First-principles data

1. F-43m GaSb with [C_Ga] = 1.1×10²¹ cm⁻³ (6.25% of Ga sites), neutral dopants in a periodic supercell, lattice constants fixed at the undoped r2SCAN+rVV10 values, without SOC: TASK on r2SCAN geometries (remark: not checked against measurements; its carriers are neither clearly free nor bound) calculated mean energy of the impurity band in the gap (above the valence band edge) 0.72 eV, calculated bottom of the impurity band in the gap (above the valence band edge) 0.00 eV, calculated top of the impurity band in the gap (above the valence band edge) 0.90 eV, filling of the impurity band in the gap 51 %, share on C of the impurity band in the gap 13 %, share on C's neighbors of the impurity band in the gap 40 %
2. 2H-WSe2 (P63/mmc) with C on 2.08% of the Se sites (6.7×10²⁰ cm⁻³), bulk layered crystal, periodic array of neutral dopants, at the undoped r2SCAN+rVV10 lattice, no spin-orbit coupling: r2SCAN on r2SCAN+rVV10 geometries (remark: not checked against measurements; the valence band edge is ill-defined) calculated mean energy of the impurity band in the gap (above the valence band edge) 0.57 eV, calculated bottom of the impurity band in the gap (above the valence band edge) 0.56 eV, calculated top of the impurity band in the gap (above the valence band edge) 0.62 eV, filling of the impurity band in the gap 0.0 %, share on C of the impurity band in the gap 17 %, share on C's neighbors of the impurity band in the gap 10 %